Calculated properties

When the (100) RhMnSb surface (F-43m) (outermost layer half a plane of Rh, subsurface MnSb) is calculated with DFT (r2SCAN), the average surface energy of the two slab faces is 1.40 J m⁻² and the average tensile surface stress (τ_11 + τ_22)/2 is 1.2 N/m.

We ran r²SCAN+U on the (001) orthorhombic perovskite FeTmO3 surface (outermost layer 2 O, subsurface O, from the bulk band edges) (remark: 4f levels left out) and found that its electron affinity (EA) is 3.34 eV.

When the (001) surface of Sr2BiGaO6 (I4/m) (ending in BiGaO4 over Sr2O2, from the bulk band edges) is calculated with hybrid DFT (HSE06), the electron affinity (EA) is 5.14 eV.

When the (111) Pd9Mn7 surface (I4/mmm) (outermost layer Pd9Mn7, subsurface Pd9Mn7) is calculated with DFT (r2SCAN), the vacuum work function is 4.56 eV.

We ran DFT (r2SCAN) on the (10-14) CdHgO2 surface (R-3m) (outermost layer O, subsurface HgCd) and found that its Δz of surface O (positive away from the slab center) is -0.20 Å.

We ran PBE0 on La on Ca's site next to La on Ca's site in CaF2 (Fm-3m) (remark: the host may rearrange around La_Ca–La_Ca(-2); the host may rearrange around La_Ca(-1)) and found that its pairing energy (La_Ca^{-} + La_Ca^{-} → (La_Ca–La_Ca)^{2-}, positive if bound) is 0.62 eV.

When a configurationally random alloy of CaAlGa3O7 (C2/c) is calculated with DFT (r2SCAN), the ΔH_f is -2.56 eV per atom.

When N on S's site in Ge8Se7S (P-1) is calculated with r²SCAN+rVV10 with HSE06 band edges (remark: further charges may be stable), the (0/-) thermodynamic transition level above the valence band edge is 0.18 eV and the (0/-) thermodynamic transition level below the conduction band edge is 1.23 eV.

When the (100) AuLaO3 surface (Pbcm) (outermost layer LaO2, subsurface O) is calculated with DFT (r2SCAN), the Δz of surface O (positive away from the slab center) is -0.10 Å and the Δz of surface La (positive away from the slab center) is -0.22 Å.

When vacancy-mediated Ru self-diffusion in Ru3Co (P-6m2) (path: the easiest) is calculated with r²SCAN on a learned potential's paths, the migration barrier E_m is 2.06 eV.

When a Cr_Cu center in enargite-type Cu3PSe4 (site 2a at 0 0.15 0, in the growth that favours it most) is calculated with r²SCAN with HSE06 band edges, the E_f(q = +1, E_F = E_VBM) is 1.94 eV, the E_f(q = 0, E_F = E_VBM) is 1.87 eV and the E_f(q = -1, E_F = E_VBM) is 3.03 eV.

When Nb3TeI3Cl4 (P3m1) is calculated with r²SCAN+rVV10, the energy cost of exfoliation per unit area (ΔE_exf) is 14.2 meV/Å^2, the E_exfol/atom is 60 meV atom⁻¹ and the exfoliation energy from a more stable stacking is 14.9 meV/Å^2.

We ran DFT (r2SCAN) on the (111) surface of SrC2-II (C2/c) (ending in C over Sr, from the bulk band edges) and found that its ionization potential (IP) is 5.49 eV.

We ran r²SCAN with HSE06 band edges on a Si_Al center in Al2SrGeO6 (C2/c) (in the growth that favours it most) (remark: further charges may be stable) and found that its formation energy ΔE_f with the Fermi level at the center of the bandgap is -0.15 eV.

We ran r²SCAN+rVV10 on K(H2S)(SH) (Cmc21) and found that its ΔH_f is -0.52 eV per atom.

When Mo vacancy in Mg3MoN4 (Pmn21) (in equilibrium with the phases into which the crystal would decompose) is calculated with r²SCAN with HSE06 band edges (remark: further charges may be stable), the E_f(q = +4, E_F = E_VBM) is 2.73 eV, the E_f(q = +3, E_F = E_VBM) is 2.69 eV, the E_f(q = +2, E_F = E_VBM) is 2.77 eV, the E_f(q = +1, E_F = E_VBM) is 4.77 eV, the E_f(q = 0, E_F = E_VBM) is 7.47 eV and the E_f(q = -1, E_F = E_VBM) is 10.76 eV.